| compound | space group | system | functional | remark | electron affinity [eV] |
|---|---|---|---|---|---|
| Cu$_2$ZrS$_3$ | - | neutral S vacancy (V$_\text{S}$) (next to 2 Cu and 2 Zr) in a sheet, periodic cell with 36 atoms | GGA-PBEsol | - | 4.68 |
| ordered Zr$_{0.5}$Ti$_{0.5}$O$_2$ | #109 | (1 1 0)-oriented surface, 7.1 Å thick film | r2SCAN+rVV10 | - | 4.74 |
| Cs$_2$Cd$_2$SPo$_2$ | #12 | (0 1 0)-oriented surface, 11.8 Å thick film | r2SCAN+rVV10 | - | 2.95 |
| ordered K$_{0.2}$Na$_{0.8}$I | #139 | (1 1 0)-oriented surface, 9.8 Å thick film | GGA-PBEsol | - | 2.12 |
| CBiO$_3$ | #166 | freestanding sheet, 1-layer slab | TASK | - | 1.90 |
| InGa$_2$P$_2$Sb | #8 | (0 1 0)-oriented surface, 8.2 Å thick film | HSE | - | 3.76 |
| m-lanthanum orthoniobate | - | (1 1 0)-oriented surface, 9.8 Å thick film | HSE | - | 0.87 |
| MoSn2O6 | P42/mnm | (001) surface, 9.7 Å film | r²SCAN | - | 4.37 |
| half-Heusler ZrIrAs | F-43m | (110) surface, 17.2 Å film | mTASK | - | 3.10 |
| Ba$_2$InPbP | - | (010)-oriented film, around 10 Å in thickness, indices relative to the ordered structure's axes, outermost In exchanged for Ga | HSE | - | 3.05 |
| ordered Hf$_{0.5}$Zr$_{0.5}$S$_2$ | #15 | freestanding sheet, 1-layer slab | r2SCAN+D3(BJ)+SOC | - | 5.17 |
| matlockite-type yttrium oxide chloride | - | (1 0 0)-oriented surface, 3.9 Å thick film | optB88-vdW | - | 2.21 |
| RuPS | #14 | (1 0 0)-oriented surface, 16.0 Å thick film | r²SCAN | - | 4.78 |
| SrMgIrO$_6$ | #149 | (11$\bar{2}$0)-oriented surface, 10.4 Å thick film | r²SCAN | - | 5.23 |
| PbSnSSe | #160 | (11$\bar{2}$0)-oriented surface, 10.5 Å thick film | r2SCAN+rVV10 | doubtful: the cells may differ in a second way, such as a distortion that only some of them made, so their differences needn't come from the stated change | 3.80 |
| LiUN2 | I41/amd | (001) surface, 13.8 Å film | r²SCAN | - | 1.92 |
| RuTlF$_6$ | #166 | (11$\bar{2}$0)-oriented surface, 7.7 Å thick film | HSE | - | 6.53 |
| HfSn$_2$Se$_6$ | #162 | freestanding sheet, number of layers: 3 | HSE06+D3 | - | 5.58 |
| ordered AlP$_{0.6}$As$_{0.4}$ | #5 | (1 0 0)-oriented surface, 17.6 Å thick film | HSE | - | 4.48 |
| In8Te5SeS2 | - | sheet | GGA-PBEsol | doubtful | 4.26 |
| TlPS$_3$ | #71 | (1 1 0)-oriented surface, 20.5 Å thick film | optB88-vdW | - | 4.03 |
| Y2ScN3 | P-3m1 | (11-20) surface, 10.0 Å film | HSEsol | - | 2.01 |
| WMoS$_3$Te | #6 | freestanding sheet, number of layers: 2 | rev-vdW-DF2 | - | 4.85 |
| CuSO4 | P21/m | sheet, 2 layers | r2SCAN+D3(BJ) | not the ground state | 6.57 |